Computed values

A two-dimensional (2D) nanosheet of BiSb₃SeSTe₄ was studied in MACE-MPA-0+D3(BJ) (machine-learned potential), where its E_mix (reference: BiSb₃Se₂Te₄ and BiSb₃S₂Te₄ sheets of the same type) equals 0.697 meV/atom.